First-principles data

Compound, Symmetry, Theory, Result
Ca2Ge4Pt3Sc, No. 115, r2SCAN, 3d-projected local density of states at the Fermi level per eV per calcium atom 0.25; 3d-projected local density of states at the Fermi level per eV per scandium atom 0.72; 5d-projected local density of states at the Fermi level per eV per platinum atom 0.34; 4s-projected local density of states at the Fermi level per eV per germanium atom 0.057; 4p-projected local density of states at the Fermi level per eV per germanium atom 0.48
Al7Cu2Sr3, No. 166, r2SCAN, 4d-projected local density of states at the Fermi level per eV per strontium atom 0.44; 3d-projected local density of states at the Fermi level per eV per copper atom 0.080; 3p-projected local density of states at the Fermi level per eV per aluminum atom 0.35
Ca5Ag2Zn, I4/mcm, r2SCAN, 3d-projected local density of states at the Fermi level per eV per calcium atom 0.60; 4d-projected local density of states at the Fermi level per eV per silver atom 0.026; 3d-projected local density of states at the Fermi level per eV per zinc atom 0.005
CuNSc3, No. 63, r2SCAN, 3d-projected local density of states at the Fermi level per eV per scandium atom 0.63; 3d-projected local density of states at the Fermi level per eV per copper atom 0.069; 2p-projected local density of states at the Fermi level per eV per nitrogen atom 0.039
BaBi2Ga, No. 15, r2SCAN+rVV10, 5d-projected local density of states at the Fermi level per eV per barium atom 0.36; 4s-projected local density of states at the Fermi level per eV per gallium atom 0.093; 4p-projected local density of states at the Fermi level per eV per gallium atom 0.18; 6s-projected local density of states at the Fermi level per eV per bismuth atom 0.030; 6p-projected local density of states at the Fermi level per eV per bismuth atom 0.48
InS6Ti3, No. 148, r2SCAN, 5s-projected local density of states at the Fermi level per eV per indium atom 0.014; 5p-projected local density of states at the Fermi level per eV per indium atom 0.13; 3d-projected local density of states at the Fermi level per eV per titanium atom 1.01; 3p-projected local density of states at the Fermi level per eV per sulfur atom 0.086
ScNi2In2, P4/nmm, r2SCAN, 3d-projected local density of states at the Fermi level per eV per scandium atom 0.85; 3d-projected local density of states at the Fermi level per eV per nickel atom 0.45; 5s-projected local density of states at the Fermi level per eV per indium atom 0.039; 5p-projected local density of states at the Fermi level per eV per indium atom 0.40
B2Ir5MnSc2, No. 127, r2SCAN, 3d-projected local density of states at the Fermi level per eV per scandium atom 0.21; 3d-projected local density of states at the Fermi level per eV per manganese atom 0.28; 5d-projected local density of states at the Fermi level per eV per iridium atom 0.31; 2p-projected local density of states at the Fermi level per eV per boron atom 0.10
Ag6Au5Sb, No. 12, r2SCAN, 4d-projected local density of states at the Fermi level per eV per silver atom 0.041; 5d-projected local density of states at the Fermi level per eV per gold atom 0.092; 5s-projected local density of states at the Fermi level per eV per antimony atom 0.076; 5p-projected local density of states at the Fermi level per eV per antimony atom 0.64
Ni3Sc2Si4, No. 64, r2SCAN, 3d-projected local density of states at the Fermi level per eV per scandium atom 0.70; 3d-projected local density of states at the Fermi level per eV per nickel atom 0.47; 3p-projected local density of states at the Fermi level per eV per silicon atom 0.23
IrRuZn6, No. 25, r2SCAN, 4d-projected local density of states at the Fermi level per eV per ruthenium atom 0.70; 5d-projected local density of states at the Fermi level per eV per iridium atom 0.35; 3d-projected local density of states at the Fermi level per eV per zinc atom 0.008
BiNi4Sb12, No. 204, r2SCAN, 3d-projected local density of states at the Fermi level per eV per nickel atom 0.64; 6s-projected local density of states at the Fermi level per eV per bismuth atom 0.024; 6p-projected local density of states at the Fermi level per eV per bismuth atom 1.17; 5s-projected local density of states at the Fermi level per eV per antimony atom 0.081; 5p-projected local density of states at the Fermi level per eV per antimony atom 0.39